DFT results

We ran r²SCAN+rVV10 on Ge4F4I3Br (Cm) and found that its E_f is -1.37 eV/atom.
When MoVSe4 (P-6m2, #187) is calculated with RPA@r²SCAN, the E_f is -0.76 eV/atom.
When LaRh2PtB (P4/mmm) is calculated with PBEsol, the E_f is -0.74 eV/atom.
When Sr5Te2S2Se (C2/m, #12) is calculated with SevenNet-0 (machine-learned potential), the E_f is -1.94 eV/atom.
We ran rSCAN on Al6AgTi (P4/mmm, #123) (remark: doubtful: it includes the strain energy of another functional's geometry) and found that its E_f is -0.13 eV/atom.
We ran PET-OMat-S (machine-learned potential) on Ir3Mg (Imm2, #44) and found that its E_f is -0.25 eV/atom.
We ran HSE06 on AuPtSr2 (P4/mmm, #123) and found that its E_f is -0.73 eV/atom.
We ran PBEsol on Ti3NbAl2C2 (P3m1) and found that its E_f is -0.74 eV/atom.
We ran LDA on HgCa2I4 (R-3m, #166) and found that its E_f is -1.68 eV/atom.
We ran PBEsol on LaCaBa10 (I4/mmm, #139) and found that its E_f is 0.05 eV/atom.
We ran PBEsol on Li2NaKS2 (P4mm, #99) and found that its E_f is -1.22 eV/atom.
We ran mBEEF on BeMg2O3 (Imm2) and found that its E_f is -2.84 eV/atom.
We ran r²SCAN+rVV10 on Hg3BeTe4 (P3m1, #156) (remark: doubtful: it includes the strain energy of another functional's geometry) and found that its E_f is -0.16 eV/atom.
We ran MACE-MPA-0 (machine-learned potential) on Zn3MgS2Se2 (R3m, #160) and found that its E_f is -0.90 eV/atom.
When YGaN2 (R3m) is calculated with r2SCAN, the E_f is -0.97 eV/atom.
We ran PBEsol on NbTaAs2O10 (Amm2, #38) and found that its E_f is -1.91 eV/atom.